[HSE06] PtSeO4 (I-4, tetragonal), on the lattice of PtSO4: calculated band gap = 2.9 eV
[GW (G0W0@PBE)] cubic boron nitride: calculated band gap = 6.0 eV [lab value: band gap 6.4 eV (zincblende, 300 K)]
[HSE06] PbF3 (Fm-3m, cubic): calculated band gap = 3.5 eV
[OFR2] chalcopyrite silver thioaluminate (I-42d, tetragonal): calculated band gap = 2.1 eV [lab value: band gap 3.13 eV (chalcopyrite)]